DFT results

Calculations on a neutral In-on-Ni antisite in InNiSn (F-43m) (24-atom cell, from the pure elements) with r2SCAN yield a defect formation energy of 1.9 eV.

Calculations on a neutral Si vacancy (site 3 of 3) in La2Ni3ZnSi4 (P-4m2) (30-atom cell, from the pure elements) with MACE-MPA-0 (machine-learned potential) yield a defect formation energy of 2.0 eV.

Calculations on a neutral B interstitial in cubic Sc2Rh6B (Fm-3m, No. 225) (36-atom supercell, referenced to the pure elements) with PET-OMAD-S (machine-learned potential) yield a defect formation energy of 0.3 eV.

With HSE06, we obtain for a neutral vacancy on the Ni sublattice (12-fold site) in orthorhombic TiNi3Si4 (Pmc2_1, No. 26) (32-atom supercell, referenced to the pure elements) (remark: doubtful: it includes the strain energy of another functional's geometry) a defect formation energy of 2.1 eV.

With LDA, we obtain for a neutral vacancy on the Ga sublattice in monoclinic MgGaSnN3 (Cc, No. 9) (36-atom supercell, referenced to the pure elements) (remark: doubtful: it includes the strain energy of another functional's geometry) a defect formation energy of 8.2 eV.

With PBEsol, we obtain for a neutral Si vacancy (site 2 of 2) in B3Si (Imma) (32-atom cell, B-rich) a defect formation energy of 3.2 eV.

With HSE06, we obtain for a neutral vacancy on the Cu sublattice (next to 10 Au and 2 Cu) in orthorhombic Au13Cu3 (Amm2, No. 38) (supercell size: 32 atoms, chemical potential limit: Cu-rich) (remark: doubtful: it includes the strain energy of another functional's geometry) a defect formation energy of 0.7 eV.

Calculations on a neutral Zr-on-Mg antisite in orthorhombic MgZr3N (Cmcm, No. 63) (30-atom supercell, referenced to the pure elements) with r2SCAN yield a defect formation energy of 0.2 eV.

Calculations on a neutral C interstitial in MgAg2Sn (P4/mmm) (32-atom cell, from the pure elements) with PET-OMAD-S (machine-learned potential) yield a defect formation energy of 3.3 eV.

With r2SCAN, we obtain for a neutral vacancy on the Al sublattice in tetragonal Hf2Ni9Al (P4/mmm, No. 123) (48-atom supercell, referenced to the pure elements) a defect formation energy of 3.7 eV.

Calculations on a neutral In-on-Sc antisite in monoclinic Y3Sc2InN6 (P2/m, No. 10) (24-atom supercell, referenced to the pure elements) with PET-MAD-S 1.6 (machine-learned potential) yield a defect formation energy of 4.2 eV.

With PBEsol, we obtain for a neutral In-on-Au antisite in Au2In3Sn (P-4m2) (24-atom cell, from the pure elements) a defect formation energy of 1.1 eV.

With PET-OMat-S (machine-learned potential), we obtain for a neutral Ru-on-P antisite in tetragonal SrRu2P2 (I4/mmm, No. 139) (25-atom supercell, referenced to the pure elements) a defect formation energy of 3.4 eV.

With WC, we obtain for a neutral Au-on-Fe antisite in tetragonal Sc2FeAu (P4/mmm, No. 123) (32-atom supercell, referenced to the pure elements) (remark: doubtful: it includes the strain energy of another functional's geometry) a defect formation energy of -1.2 eV.

Calculations on a neutral Y interstitial in tetragonal YNbSn (P4/nmm, No. 129) (24-atom supercell, referenced to the pure elements) with HSE06 (remark: doubtful: it includes the strain energy of another functional's geometry) yield a defect formation energy of 3.6 eV.

Calculations on a neutral S interstitial in orthorhombic Sc3SiS2 (Immm, No. 71) (30-atom supercell, referenced to the pure elements) with SevenNet-l3i5 (machine-learned potential) yield a defect formation energy of 0.4 eV.

Calculations on a neutral vacancy on the Zr sublattice (next to 5 N and 1 O) in monoclinic Zr5N5O2 (C2/m, No. 12) (36-atom supercell, referenced to the pure elements) with PBEsol yield a defect formation energy of 6.8 eV.

With r²SCAN+SOC, we obtain for a neutral F interstitial in Ga6AsSb5 (C2) (36-atom cell, from the pure elements) (remark: doubtful: it includes the strain energy of another functional's geometry) a defect formation energy of -2.1 eV.

With BEEF-vdW, we obtain for a neutral Pd vacancy in Ba4Pd3 (I-43d) (28-atom cell, Ba-rich) (remark: doubtful: it includes the strain energy of another functional's geometry) a defect formation energy of 0.0 eV.

With optB86b-vdW, we obtain for a neutral vacancy on the Si sublattice (14-fold site) in orthorhombic TiTaNi2Si2 (Amm2, No. 38) (24-atom supercell, referenced to the pure elements) (remark: doubtful: it includes the strain energy of another functional's geometry) a defect formation energy of 2.0 eV.

Calculations on a neutral vacancy on the Y sublattice (next to 3 Sc and 9 Y) in rhombohedral Y3Sc2 (R-3m, No. 166) (supercell size: 35 atoms, chemical potential limit: Y-rich) with r2SCAN yield a defect formation energy of 1.8 eV.

Calculations on a neutral Zr-on-Hf antisite in monoclinic Y2HfZrN4 (P2/m, No. 10) (32-atom supercell, referenced to the pure elements) with SevenNet-l3i5 (machine-learned potential) yield a defect formation energy of 0.2 eV.

With r2SCAN, we obtain for neutral C at an interstitial site in hexagonal Sc2As (P-62m, No. 189) (supercell size: 27 atoms, chemical potential limit: Sc-rich) a defect formation energy of 0.4 eV.

With LDA, we obtain for a neutral As-on-P antisite (site 2 of 3) in Ga6P5As (P2) (24-atom cell, from the pure elements) a defect formation energy of 0.2 eV.

Calculations on a neutral Si-on-vanadium antisite in tetragonal VNi2Si3 (P-4m2, No. 115) (24-atom supercell, referenced to the pure elements) with PET-OMat-S (machine-learned potential) yield a defect formation energy of 0.3 eV.

With rVV10, we obtain for a neutral vacancy on the S sublattice (next to 3 Ta) in trigonal TaSn3S2Se6 (P3m1, No. 156) (36-atom supercell, referenced to the pure elements) a defect formation energy of 2.6 eV.

With r2SCAN, we obtain for a neutral vacancy on the Au sublattice (site 1 of 3) in tetragonal Sr2Au4AgSn3 (P-4m2, No. 115) (30-atom supercell, referenced to the pure elements) a defect formation energy of 0.8 eV.

Calculations on a neutral Cu vacancy (site 4 of 4) in ScCu8Sn3 (P3m1) (36-atom cell, from the pure elements) with PET-OMat-S (machine-learned potential) yield a defect formation energy of 0.7 eV.

With rMS-RPBEl, we obtain for a neutral In interstitial in Ag6InSb (P4/mmm) (32-atom cell, from the pure elements) (remark: doubtful: it includes the strain energy of another functional's geometry) a defect formation energy of 2.1 eV.

With HSE06, we obtain for neutral H at an interstitial site in trigonal GeSi3C3Sn (P3m1, No. 156) (48-atom supercell, referenced to the pure elements) (remark: doubtful: it includes the strain energy of another functional's geometry) a defect formation energy of 0.2 eV.

With MACE-MPA-0 (machine-learned potential), we obtain for a neutral Mg-on-Zr antisite (next to 4 Mg, 2 Sc and 6 Zr) in MgScZr2 (Pmm2) (32-atom cell, from the pure elements) a defect formation energy of 0.1 eV.

With PET-MAD-S 1.6 (machine-learned potential), we obtain for a neutral vacancy on the Ga sublattice (site 3 of 3) in tetragonal Sr2Zn3Ga4Si (P-4m2, No. 115) (30-atom supercell, referenced to the pure elements) a defect formation energy of 1.0 eV.